{"compound": "Re3SnS4Te4", "space_group": "R3m", "method": "r2SCAN", "density of states within about 0.4 eV of the Fermi level [states/eV per atom]": 0.394}
{"compound": "HfGa12", "space_group": "Fm-3m", "method": "rSCAN", "density of states within about 0.4 eV of the Fermi level [states/eV per atom]": 0.377}
{"compound": "Ti2Ge2Te7", "space_group": "C2/m", "method": "r²SCAN-L", "density of states within about 0.4 eV of the Fermi level [states/eV per atom]": 0.517}
{"compound": "VMoGe3As", "space_group": "Cm", "method": "PBEsol", "density of states within about 0.4 eV of the Fermi level [states/eV per atom]": 0.393}
{"compound": "SnTiPtSe6", "space_group": "P312", "method": "rev-vdW-DF2", "density of states within about 0.4 eV of the Fermi level [states/eV per atom]": 0.414}
{"compound": "V4Nb2MoWTe16", "space_group": "Amm2", "method": "optB88-vdW", "density of states within about 0.4 eV of the Fermi level [states/eV per atom]": 0.523, "spin polarisation near the Fermi level [%]": 0.00, "largest spin moment on one atom [μB]": 1.132}
{"compound": "Ni2MnSb", "space_group": "Pm-3m", "system": "(001) in-plane biaxial strain of -3.6%", "method": "PBEsol", "density of states within about 0.4 eV of the Fermi level [states/eV per atom]": 0.612, "spin polarisation near the Fermi level [%]": -4.72, "largest spin moment on one atom [μB]": 3.496, "energy relative to the unstrained cell [meV/atom]": 12.69, "mean in-plane stress, positive in tension [GPa]": -4.069}
{"compound": "HfZrV2Se2Te6", "space_group": "Pm", "method": "rev-vdW-DF2", "density of states within about 0.4 eV of the Fermi level [states/eV per atom]": 0.596, "spin polarisation near the Fermi level [%]": 53.06, "largest spin moment on one atom [μB]": 1.415}